r2SCAN+rVV10 run on monoclinic Sn2Li2Se3 in C2/m finished: density = 4.86 g/cm³, energy above competing phases = 54 meV/atom, cohesive energy = 3.44 eV/atom
r2SCAN run on Ba3Zr2O7 in I4/mmm finished: density = 6.08 g/cm³, energy above competing phases = -1 meV/atom, cohesive energy = 6.59 eV/atom